| Compound | Symmetry | Case | Method | Remark | Formation energy relative to that of interstitial N next to a vacancy of Al [eV] |
|---|---|---|---|---|---|
| PtAl2 | Fm-3m | N at a vacancy of Pt near Pt on Al's site | PBEsol | not checked against measurements | -0.78 |